Computed values

Crystal	Theory	Remark	Harmonic Gibbs free energy of adsorption at 10 Pa and 200 °C [eV]	Harmonic Gibbs free energy of adsorption at 10 Pa and 300 °C [eV]	Harmonic Gibbs free energy of adsorption at 10 Pa and 400 °C [eV]
Mo(321) with adsorbed BH$_2$Cl	RPBE//rev-vdW-DF2	the same calculation in rev-vdW-DF2 missed its lab check on binding energies; some starts fell apart, so it may be short-lived	-0.73	-0.47	-0.21